a vacancy of Se beside a vacancy of Se in the same plane in free-standing monolayer 2H-WSe2; HSE06 hybrid DFT (remark: not checked against measurements); E_form of the neutral state, Se-rich limit (μ_Se = bulk Se): 5.79 eV; formation energy of the neutral defect under W-rich conditions: 3.85 eV; formation energy of the neutral defect under Se-rich conditions: 5.79 eV
beta-Si3N4 (P63/m), N on Si's site, charge +2, spin 1/2, about Cs symmetry, nucleus: N with 3 Si at 1.72 to 1.73 Å, 2.8 Å from the atom with the most spin, mean of 2 alike; r2SCAN on HSE06 geometries (remark: in a test radical the isotropic part was over 25% off the all-electron value); a_iso(¹⁴N): 1.66 MHz; dipolar hyperfine coupling T of ¹⁴N (A∥ = A_iso + 2T): 1.28 MHz